formula, theory, "d(Ta_ads–N_surf), shortest [Å]", shortest Ta(adsorbate)–Ta(surface) bond length [Å], "d(N_ads–Ta_surf), shortest [Å]", C–C bond length in the adsorbate [Å], longest Ta-N bond length in the adsorbate [Å], longest C-N bond length in the adsorbate [Å]
Ta((CH3)3CN)(N(CH3)2)3(NH) adsorbed on N-terminated ε-TaN(10-11), rev-vdW-DF2, 2.34, 3.06, 2.12, 1.54, 2.26, 1.48